Calculated properties

| Crystal | Space group | System | Theory | Remark | Result |
|---|---|---|---|---|---|
| cubic FeCo₃ | Pm-3m | - | r²SCAN | - | average DOS within approximately ±0.2 eV of the Fermi level 0.588 states/eV per atom; avg. Fermi velocity v_F 4.747 10⁵ m/s; spin polarization ratio near the Fermi energy -57.93 %; highest spin magnetic moment among all atomic sites 2.869 Bohr magnetons |
| cubic Li₂AgPb(110) slab | F-43m | thickness t = 4.7 Å | GGA-PBEsol | - | average DOS within approximately ±0.2 eV of the Fermi level 0.444 states/eV per atom |
| bcc Fe | Im-3m | (111) surface, 12.2 Å film | LDA (VWN) | - | average DOS within approximately ±0.2 eV of the Fermi level 1.238 states/eV per atom; spin polarization ratio near the Fermi energy 16.11 %; highest spin magnetic moment among all atomic sites 2.741 Bohr magnetons |
| rhombohedral CoNiSi₄(11-20) slab | R-3m | thickness t = 3.8 Å | GGA-PBE | doubtful | average DOS within approximately ±0.2 eV of the Fermi level 0.505 states/eV per atom |